Calculations on yttrium diffusion via vacancies in IrO2 (iridium dioxide) (P42/mnm) (replacing iridium, with an iridium-site vacancy as its partner) with r²SCAN (remark: a structure wasn't relaxed in its final electronic state) yield a QTAIM charge of Y in the ground-state configuration of 2.25 e, a m_Y, lowest-energy state of 0.02 Bohr magnetons, a relaxation volume in the lowest-energy state of 3.0 Å³ and a closest Y-O contact in the lowest-energy structure of 2.11 angstrom.
Calculations on substitutional yttrium on the lanthanum site neighboring an oxygen self-interstitial (Y_La–O_i) in A-lanthana (charge 0, on the O site with 6 La at 2.73 Å, atom: Y with 7 O at 2.21 to 3.06 Å, part of the defect) with r²SCAN yield a ground-state q_Bader(Y) of 2.19 e.